| crystal | space group | system | functional | remark | formation enthalpy [eV] |
|---|---|---|---|---|---|
| NiPt3Si4 | I4mm | neutral Pt vacancy (10-fold site), 32-atom cell, from the pure elements | MACE-MPA-0 (machine-learned potential) | - | 2.1 |
| stishovite (SiO2) | P42/mnm | neutral Si vacancy, under -3.6% of biaxial strain in the (001) plane, 24-atom cell, Si-rich | PET-OMat-S (machine-learned potential) | - | 13.7 |
| InGaAsSb | Pm | neutral indium vacancy defect (Vac_In) (site 3 of 3), 24-atom cell, from the pure elements | DFT-PBEsol | doubtful | 2.3 |
| GeSn3O8 | P2/m | neutral antisite tin on the germanium sublattice (Sn_Ge), 48-atom cell, from the pure elements | DFT (LDA) | doubtful: it includes the strain energy of another functional's geometry | -0.2 |
| Ni4Al3Sn | Im-3m | neutral antisite aluminum on the nickel sublattice (Al_Ni), 32-atom cell, from the pure elements | DFT-PBEsol | doubtful | 2.0 |
| Mg3ZnO4 | Cmmm | neutral oxygen vacancy defect (Vac_O) (next to 4 Mg and 2 Zn), 32-atom cell, from the pure elements | DFT-PBE | - | 5.3 |
| W4MoN5 | P-6m2 | neutral tungsten vacancy defect (Vac_W) (site 1 of 2), 40-atom cell, from the pure elements | DFT-PBE | - | -2.7 |
| LaTe3 | - | neutral Te vacancy (4-fold site) in a sheet, 32-atom cell, Te-rich | DFT-PBEsol | - | 0.8 |
| Ga3AlAs4 | P3m1 | neutral gallium vacancy defect (Vac_Ga) (site 3 of 3), 32-atom cell, from the pure elements | PET-OMAD-S+D3(BJ) (machine-learned potential) | - | 3.2 |
| W2S3Se | P3m1 | neutral selenium vacancy defect (Vac_Se), 24-atom cell, from the pure elements | DFT (LDA) | doubtful: it includes the strain energy of another functional's geometry | 2.9 |
| Ga5AlSb6 | P2 | neutral gallium vacancy defect (Vac_Ga) (site 3 of 3), 24-atom cell, from the pure elements | SevenNet-0 (machine-learned potential) | - | 1.2 |
| In3GaSe4 | P3m1 | neutral oxygen in an interstitial position (O_i), 32-atom cell, from the pure elements | PBE+D3(BJ) | - | -0.6 |